First-principles data

[Cu(OH)3(H2O)](aq) (square planar, singlet) was studied in ωB97M-V/SMD//B3LYP-D4 with no outer waters, where its Cu–OH Wiberg bond index (min) equals 0.40, its Cu–OH Wiberg bond order (highest value) equals 0.49 and its WBI(Cu–OH₂) equals 0.19.